compound; space group; system; method; remark; result
Ni₆ZrGe₆; P-31m; Al-for-Ge substitution (site 2 of 3), 1 out of 18; SOGGA; -; D(E) averaged from about 0.4 eV below to about 0.4 eV above EF 0.642 states/eV per atom
cubic palladium diselenide; -; Co-for-Pd substitution, x_Co = 12.5%; rev-vdW-DF2; -; D(E) averaged from about 0.4 eV below to about 0.4 eV above EF 0.598 states/eV per atom
Nb2W2Mo3C7; P3m1; P substituting for C (site 1 of 7), 14.3% P; HSE06; -; D(E) averaged from about 0.4 eV below to about 0.4 eV above EF 0.256 states/eV per atom
RuTi₃Zr₂N₆; C2/m; -; vdW-DF-C09; -; D(E) averaged from about 0.4 eV below to about 0.4 eV above EF 0.600 states/eV per atom
ordered W₀.₇₅Mo₀.₂₅; P4/mmm; neutral Mo on the W site (next to 4 Mo and 4 W), 32-atom simulation cell; M11-L; -; D(E) averaged from about 0.4 eV below to about 0.4 eV above EF 0.373 states/eV per atom
TiS (titanium monosulphide); P6₃/mmc; Ru-for-Ti substitution, 1 out of 18; HSE06; -; D(E) averaged from about 0.4 eV below to about 0.4 eV above EF 0.483 states/eV per atom
AlB2-type zirconium boride; P6/mmm; Zn-for-Zr substitution, 1 out of 8; r2SCAN+rVV10; -; D(E) averaged from about 0.4 eV below to about 0.4 eV above EF 0.125 states/eV per atom
InMgBa₄; P4/mmm; -; WC; -; D(E) averaged from about 0.4 eV below to about 0.4 eV above EF 0.897 states/eV per atom
NbSe₂ (niobium(IV) selenide); P6₃/mmc; Br-for-Se substitution (site 2 of 2), 1 out of 32; r2SCAN+D3(BJ); doubtful: the cells may differ in a second way, such as a distortion that only some of them made, so their differences needn't come from the stated change; D(E) averaged from about 0.4 eV below to about 0.4 eV above EF 0.535 states/eV per atom
Ag₂CaGeSi; I4mm; neutral Si-site vacancy, 25-atom simulation cell; PBEsol; -; D(E) averaged from about 0.4 eV below to about 0.4 eV above EF 0.358 states/eV per atom
Ti₃Hf₂Sc₃N₈; C2/m; -; HLE17; -; D(E) averaged from about 0.4 eV below to about 0.4 eV above EF 0.415 states/eV per atom
ZrHf₅C₃N₃; Amm2; neutral C on the N site (next to 5 Hf and 1 Zr), 24-atom simulation cell; HSE06; -; D(E) averaged from about 0.4 eV below to about 0.4 eV above EF 0.165 states/eV per atom
CoFeVTi; F-43m; Sc-for-Ti substitution, 1 out of 8; r2SCAN+rVV10; doubtful; "D(E) averaged from about 0.4 eV below to about 0.4 eV above EF 0.757 states/eV per atom; spin polarization ratio near the Fermi energy 48.36 %; M_tot per cell 12.92 μB; highest spin moment of any atom 1.648 μB"
IrBa₂O₄; I4/mmm; Rb-for-Ba substitution, 1 out of 10; r2SCAN; -; D(E) averaged from about 0.4 eV below to about 0.4 eV above EF 0.488 states/eV per atom
ZnCuLaMg; F-43m; neutral Zn on the Mg site, 32-atom simulation cell; PBEsol; -; D(E) averaged from about 0.4 eV below to about 0.4 eV above EF 0.539 states/eV per atom
Ga₉Pt₂Ca₃; C2/m; neutral Ca on the Pt site, 28-atom simulation cell; PBEsol; -; D(E) averaged from about 0.4 eV below to about 0.4 eV above EF 0.282 states/eV per atom
Mo₂NbHf₃N₆; R3; -; PBEsol; -; D(E) averaged from about 0.4 eV below to about 0.4 eV above EF 0.270 states/eV per atom
Nb₄Hf₃C₂N₅; P1; -; GAM; -; D(E) averaged from about 0.4 eV below to about 0.4 eV above EF 0.343 states/eV per atom
Mo₈VNbSi₆; C2; neutral Si-site vacancy (next to 8 Mo and 2 Si), 32-atom simulation cell; PBEsol; -; D(E) averaged from about 0.4 eV below to about 0.4 eV above EF 0.668 states/eV per atom
Pt2Ni12Ge7; P-6; Si substituting for Ge (site 1 of 3), 1 in 14; PBEsol; -; D(E) averaged from about 0.4 eV below to about 0.4 eV above EF 0.527 states/eV per atom
WScMg₂O₆; R3; Ca-for-Mg substitution (site 2 of 2), 1 out of 8; HSE06; doubtful: the cells may be in different spin or electronic states, so their differences needn't come from the stated change; D(E) averaged from about 0.4 eV below to about 0.4 eV above EF 0.316 states/eV per atom
CoPtNi3; I4mm; neutral Ni-on-Pt antisite, 25-atom cell; PBEsol; -; "D(E) averaged from about 0.4 eV below to about 0.4 eV above EF 1.398 states/eV per atom; spin polarization ratio near the Fermi energy -57.69 %; M_tot per cell 19.67 μB; highest spin moment of any atom 1.785 μB"
Cu3Au-type SnPt₃; -; Zn-for-Sn substitution, x_Zn = 25%; r2SCAN+rVV10; -; D(E) averaged from about 0.4 eV below to about 0.4 eV above EF 0.477 states/eV per atom
TiCo2NiSi5; P3m1; -; PBEsol; -; D(E) averaged from about 0.4 eV below to about 0.4 eV above EF 0.425 states/eV per atom
Co₅Ir; Cm; neutral Ir on the Co site (site 4 of 5), 36-atom simulation cell; r2SCAN; -; "D(E) averaged from about 0.4 eV below to about 0.4 eV above EF 0.847 states/eV per atom; spin polarization ratio near the Fermi energy -51.11 %; M_tot per cell 55.8 μB; highest spin moment of any atom 1.966 μB"
Al₄Pd₃Y₂Mg; P-4m2; Pt-for-Pd substitution (8-fold site), 1 out of 12; r2SCAN+SOC; -; D(E) averaged from about 0.4 eV below to about 0.4 eV above EF 0.546 states/eV per atom
Si₃CGe₂; Cm; neutral Si-site vacancy (site 3 of 3), 36-atom simulation cell; PBEsol; -; D(E) averaged from about 0.4 eV below to about 0.4 eV above EF 0.179 states/eV per atom
ordered PtS₀.₂₅Se₀.₅Te₁.₂₅; P3m1; neutral Se-site vacancy (site 2 of 2), 36-atom simulation cell; rVV10; -; D(E) averaged from about 0.4 eV below to about 0.4 eV above EF 0.423 states/eV per atom
B2 MnNi; -; Cu-for-Mn substitution, 1 out of 16; r2SCAN+rVV10; -; "D(E) averaged from about 0.4 eV below to about 0.4 eV above EF 0.444 states/eV per atom; spin polarization ratio near the Fermi energy -29.19 %; M_tot per cell 71.36 μB; highest spin moment of any atom 3.804 μB"
Sc₄Y₂Ge₃O₂; I4/mmm; -; HSE06; -; D(E) averaged from about 0.4 eV below to about 0.4 eV above EF 0.421 states/eV per atom
Sr2MgIn7; P-4m2; neutral Sr interstitial, 40-atom cell; r2SCAN; -; D(E) averaged from about 0.4 eV below to about 0.4 eV above EF 0.308 states/eV per atom
ZnAu₇; Fm-3m; In-for-Zn substitution, 1 out of 4; r2SCAN+rVV10; -; D(E) averaged from about 0.4 eV below to about 0.4 eV above EF 0.296 states/eV per atom